{"compound": "AgCuGaF6", "space_group": "C2/c, monoclinic", "method": "r2SCAN", "remark": "without LO-TO splitting", "highest optical phonon frequency at Γ [cm^-1]": 541}
{"compound": "BaCo(SeO3)2", "space_group": "Pnma, orthorhombic", "method": "r2SCAN+U", "specific isochoric heat capacity cv at T = 298 K [J/(g K)]": 0.434}
{"compound": "minrecordite (CaZn(CO3)2)", "system": "p-type transport", "method": "HSE06+SOC", "900 K Seebeck coefficient when doped to 1e+18 carriers per cubic centimeter [uV/K]": 858, "900 K Seebeck coefficient when doped to 1e+19 carriers per cubic centimeter [uV/K]": 659, "900 K Seebeck coefficient when doped to 1e+20 carriers per cubic centimeter [uV/K]": 461, "900 K Seebeck coefficient when doped to 1e+21 carriers per cubic centimeter [uV/K]": 264}
{"compound": "SrPtSb", "space_group": "P-6m2", "method": "PBEsol+SOC", "Drude plasma frequency in the a direction [eV]": 5.3, "ωp (E ∥ c) [eV]": 3.0}
{"compound": "Sr3Pt2O6", "space_group": "C2/c", "system": "holes", "method": "r2SCAN+SOC", "remark": "The holes are so heavy that they may hop rather than move in bands, which the calculation assumes", "900 K Seebeck coefficient when doped to 1e+18 carriers per cubic centimeter [uV/K]": 799, "900 K Seebeck coefficient when doped to 1e+19 carriers per cubic centimeter [uV/K]": 601, "900 K Seebeck coefficient when doped to 1e+20 carriers per cubic centimeter [uV/K]": 402, "900 K Seebeck coefficient when doped to 1e+21 carriers per cubic centimeter [uV/K]": 205}
{"compound": "Ag2CdSiTe3S", "space_group": "Cm, monoclinic", "method": "r2SCAN+rVV10", "mean Ag on-site force constant [N/m]": 53, "mean Cd on-site force constant [N/m]": 68, "mean Si on-site force constant [N/m]": 197, "mean Te on-site force constant [N/m]": 118, "mean S on-site force constant [N/m]": 137}
{"compound": "Ba2MnO3", "space_group": "C2/c, monoclinic", "system": "calculated at 300 K", "method": "r2SCAN+U", "median mean free path Λ of thermal energy carriers [nm]": 31, "median speed of heat-carrying phonons [km/s]": 2.3, "median τ of heat-carrying phonons [ps]": 8.7}
{"compound": "SrV10O15", "space_group": "Cmce", "method": "HSE06", "high-frequency dielectric constant": 7.02, "optical refractive index": 2.65, "Δn": 0.773, "optical reflectivity at photon energies below Eg": 0.204, "electronic polarizability volume [Å³ per formula unit]": 44.3}